{"formula": "dehydrated a-SiO₂ (strained, exposed Si sites, 1.4 free OH nm⁻²)", "case": "Si atom (in C2H8NSi; bonded to 2 H and N, and to O of the surface) of reacted SiH3(NMe2) (split into C2H8NSi (on O) and H (on Si)), at a coverage of 0.69/nm²", "xc": "r2SCAN ΔSCF on r2SCAN+rVV10 geometries", "remark": "not checked against measurements; one small patch, and a learned potential made the glass; the surface is metastable, as it has a lower form; other products may be lower", "core-level Si 2p3/2 binding-energy shift (relative to Si bonded to 3 H and N in gaseous SiH3(NMe2)) [eV]": 0.59, "initial-state part of the Si 2p3/2 shift (relative to Si bonded to 3 H and N in gaseous SiH3(NMe2)) [eV]": 1.37, "final-state (screening) part of the Si 2p3/2 shift (relative to Si bonded to 3 H and N in gaseous SiH3(NMe2)) [eV]": -0.78}
{"formula": "pristine Ta(110)", "case": "Si atom (in ClSi; bonded to Cl, and to 4 Ta of the surface) of reacted SiCl4 (split into ClSi (on Ta) and 3 × Cl (on Ta)), at a coverage of 0.81/nm²", "xc": "r2SCAN ΔSCF on r2SCAN+rVV10 geometries", "remark": "not checked against measurements; other products may be lower", "XPS chemical shift of Si 2p3/2 vs. Si bonded to 4 Cl in SiCl₄(g) (adsorbate-free surface work function added) [eV]": -6.41, "silicon 2p3/2 chemical shift (initial-state part, relative to silicon bonded to 4 Cl in SiCl₄ vapour, after adding the work function of the surface without adsorbates) [eV]": -2.92, "final-state (FS) term of the Si 2p3/2 CLS (ref. Si bound to 4 Cl in SiCl₄ gas, adsorbate-free surface WF added) [eV]": -3.49}